{"compound": "LaFeMoO6", "space_group": "P3, trigonal", "method": "r²SCAN+U", "volume [Å³ per atom]": 13.4}
{"compound": "Cs4NiO2Br3", "space_group": "P-1", "method": "r²SCAN+U", "volume [Å³ per atom]": 37.4}
{"compound": "NbTe2", "space_group": "R-3m", "method": "r²SCAN+rVV10", "density [g/cm³]": 6.99, "energy above competing phases [meV/atom]": 38, "cohesive energy [eV/atom]": 4.44, "states at Fermi level [per eV per atom]": 0.70, "experimental value": "NbTe2 (C2/m): density 7.62 g/cm³"}
{"compound": "KCo2P2", "space_group": "I4/mmm, tetragonal", "system": "wavelength: 633, thickness: 10", "method": "r2SCAN meta-GGA", "least plasma energy over polarisations [eV]": 1.01, "reflectance at 633 nm [%]": 48, "plasmonic quality −ε1/ε2 at 633 nm": 0.00, "lightness L*": 74, "redness a*": -3, "yellowness b*": 17}
{"compound": "SrMn(AsO4)2", "space_group": "P-3, trigonal", "method": "r²SCAN+U", "net moment [μB per atom]": 0.00}
{"compound": "CsPdThCl7", "space_group": "Pm", "system": "start: HSE06", "method": "derived from G₀W₀@HSE06", "widening of HSE06's gap by G0W0 [eV]": 1.42}
{"compound": "Zr6IrPb", "space_group": "Pm-3, cubic", "method": "r2SCAN meta-GGA", "theoretical band gap [eV]": 0.00}
{"compound": "NaAgTiF6", "space_group": "P-31c, trigonal", "method": "r2SCAN meta-GGA", "density [g/cm³]": 3.85, "energy above competing phases [meV/atom]": 32, "cohesive energy [eV/atom]": 4.55}
{"compound": "ZrGeTe", "space_group": "P-3m1, trigonal", "method": "DFT (PBE)", "density [g/cm³]": 6.12, "cohesive energy [eV/atom]": 4.64, "states at Fermi level [per eV per atom]": 0.30, "experimental value": "ZrGeTe (tetragonal, P4/nmm): density 7.51 g/cm³ (directly measured, not X-ray)"}
{"compound": "AgCr2O7", "space_group": "Cmcm, orthorhombic", "method": "r²SCAN+U", "energy of formation [eV per atom]": -1.29}
{"compound": "CuFeO2F", "space_group": "Pnma, orthorhombic", "method": "r2SCAN meta-GGA", "energy of formation [eV per atom]": -1.46}
{"compound": "sodium molybdate", "space_group": "Fd-3m, cubic", "method": "r2SCAN meta-GGA", "density [g/cm³]": 3.67, "energy above competing phases [meV/atom]": -103, "cohesive energy [eV/atom]": 4.97, "experimental value": "density 3.5 g/cm³"}